crystal & case & functional & remark & core-level W 4f7/2 binding energy (from the Fermi level, calibrated to one measured line) [eV] & core-level W 4f7/2 binding-energy shift (relative to the substrate's own line) [eV] \\
\hline
bare W(110) & surface W atom (bonded to 10 W, and to O of the adsorbate; 0.1 Å above the adsorbate-free surface's top heavy atom; one of 2 alike) beside reacted Si(OEt)4 (split into C6H15O3Si (on W) and C2H5O (on W)), coverage 0.88 per nm² & PBEsol ΔSCF on r²SCAN+rVV10 geometries & its lab check passed, but had no case like this; other products may be lower & 31.35 & -0.04 \\